Calculated properties

EtOH adsorbed on Si(100)-(2×1), with one F on each dimer atom, undissociated, 0.85 molecules/nm² / RPBE-D3//r2SCAN+rVV10 (remark: not checked against measurements) / binding energy to the surface (negative if bound) -0.45 eV
NMe3 adsorbed on fluorinated α-Al2O3(0001), with 15.3 bridging F per nm², undissociated, 0.73 molecules/nm² / RPBE-D3//r2SCAN+rVV10 (remark: not checked against measurements) / binding energy to the surface (negative if bound) -0.37 eV
SiH$_4$ on α-quartz SiO$_2$(0001) with 9.7 F per nm², undissociated, 0.70 molecules/nm² / RPBE-D3//r2SCAN+rVV10 (remark: not checked against measurements) / binding energy to the surface (negative if bound) -0.14 eV
F adsorbed on the clean m-HfO$_2$(001) surface, coverage of 0.95 × 10¹⁴ cm⁻² / r2SCAN+rVV10 (remark: not checked against measurements; the surface is metastable, as it has a lower form; a bond of the surface opens) / binding energy to the surface (negative if bound) -3.87 eV / energy of adsorption from half an isolated F$_2$ molecule -3.01 eV